According to DFT-r2SCAN, monoclinic Tl2OsF6 (C2/m) (remark: the magnetic order is undecided) has a max. atomic moment of 0.99 μB and a spontaneous magnetization of 0.00 T. According to DFT-r2SCAN, tetragonal Rb2Sr2PbTe (P4mm) has a total magnetic moment per atom of 0.0 Bohr magnetons per atom.